Calculated properties

Crystal & Space group & System & Method & Remark & Substitution energy [eV] \\
\hline
Zn$_{3}$P$_{2}$S$_{8}$ & P$\bar{4}$n2, #118 & Al substituting for Zn (Al$_\text{Zn}$) (site 2 of 2), on 1 of 6 sublattice sites & PET-OMat-S (machine-learned potential) & - & -0.10 \\
GaAl$_{2}$Sb$_{3}$ & P3m1, #156 & Si substituting for Sb (Si$_\text{Sb}$) (next to 1 Al and 3 Ga), on 1 of 12 sublattice sites & revTPSS & doubtful: it includes the strain energy of another functional's geometry & 0.91 \\
GeC3O8 & C2 & B substituting for C (site 2 of 2), 1 in 6 & GGA-PBEsol & - & -2.68 \\
InGa$_{2}$As$_{2}$Sb & Cm, #8 & Si substituting for Ga (Si$_\text{Ga}$), at a (001) biaxial strain of -1% (ordered structure's axes), site fraction 1/10 & r²SCAN & doubtful & 1.28 \\
W4GeSi7 & Amm2 & In substituting for Si (site 1 of 5), 1 in 21 & r²SCAN & - & 2.22 \\
ordered In$_{0.5}$Ga$_{0.5}$P & R3m, #160 & Sn substituting for In (Sn$_\text{In}$) (site 1 of 2), on 1 of 8 sublattice sites & PW91 & doubtful: it includes the strain energy of another functional's geometry & 0.97 \\
In5AlN6 & P3m1 & Si substituting for In (site 1 of 5), 1 in 15 & GGA-PBE & doubtful & -2.35 \\
HfZrS$_{3}$Se & P3m1, #156 & Br substituting for S (Br$_\text{S}$) (site 1 of 3), on 1 of 12 sublattice sites & PET-OMat-S+D3(BJ) (machine-learned potential) & - & 0.16 \\
Ge$_{2}$SiC & P$\bar{4}$m2, #115 & Sb substituting for Si (Sb$_\text{Si}$), on 1 of 8 sublattice sites & rev-vdW-DF2 & doubtful: it includes the strain energy of another functional's geometry & 1.34 \\
MgCdZnO3 & P3m1 & N substituting for O (site 5 of 6), 1 in 18 & SevenNet-0 (machine-learned potential) & - & 4.49 \\
Ca$_{2}$ZnGe$_{3}$H$_{2}$ & Pm, #6 & Sr substituting for Ca (Sr$_\text{Ca}$) (site 1 of 2), on 1 of 8 sublattice sites & GGA-PBEsol & doubtful: it includes the strain energy of another functional's geometry & -0.17 \\
L12 AuCu$_{3}$ & - & Hg substituting for Au (Hg$_\text{Au}$), on 1 of 8 sublattice sites & GGA-PBE & doubtful & 0.78 \\
CoAlO$_{3}$ & R$\bar{3}$, #148 & In substituting for Al (In$_\text{Al}$), on 1 of 8 sublattice sites & r²SCAN & doubtful: it includes the strain energy of another functional's geometry & 5.01 \\
GaAlPSb & R3m & Mg substituting for Al, 1 in 7 & LDA & doubtful: it includes the strain energy of another functional's geometry & -0.30 \\
TiTa2NbC4 & R3m & Zr substituting for Ti, 1 in 4 & GGA-PBE & - & 0.18 \\
phenacite-type Ge$_{3}$N$_{4}$ & - & C substituting for N (C$_\text{N}$) (site 1 of 2), on 1 of 16 sublattice sites & rev-vdW-DF2 & doubtful: it includes the strain energy of another functional's geometry & 2.67 \\
WMo$_{3}$S$_{2}$Te$_{6}$ & P$\bar{6}$m2, #187 & Cl substituting for S (Cl$_\text{S}$), on 1 of 6 sublattice sites & GGA-PBEsol & doubtful: it includes the strain energy of another functional's geometry & 0.67 \\
TiO$_{2}$ & P6$_{2}$22, #180 & Er substituting for Ti (Er$_\text{Ti}$), on 1 of 9 sublattice sites & GGA-PBEsol & - & 2.45 \\
CsHClF & Ima2, #46 & O substituting for Cl (O$_\text{Cl}$), on 1 of 8 sublattice sites & r2SCAN+D4 & doubtful: it includes the strain energy of another functional's geometry & 2.21 \\
W$_{2}$AuAl$_{5}$ & P4/mmm, #123 & Li substituting for Au (Li$_\text{Au}$), on 1 of 4 sublattice sites & PET-MAD-S 1.6 (machine-learned potential) & - & -0.65 \\
Ta$_{2}$NbSi$_{6}$ & C222, #21 & Zr substituting for Nb (Zr$_\text{Nb}$), on 1 of 4 sublattice sites & GGA-PBE & - & 0.08 \\
half-Heusler LiMgP & - & As substituting for P (As$_\text{P}$), on 1 of 16 sublattice sites & PET-OMat-S (machine-learned potential) & - & 0.15 \\
orthorhombic WTe$_{2}$ & - & I substituting for Te (I$_\text{Te}$) (site 3 of 4), on 1 of 16 sublattice sites & SevenNet-l3i5 (machine-learned potential) & doubtful: it includes the strain energy of another functional's geometry & 0.17 \\
ordered Mg$_{0.5}$Zn$_{0.5}$O & R$\bar{3}$m, #166 & N substituting for O (N$_\text{O}$), biaxial ε$_{∥}$ = -1.5% in (0001) ({111} in cubic indices), 1/26 substitution & GGA-PBEsol & - & 5.18 \\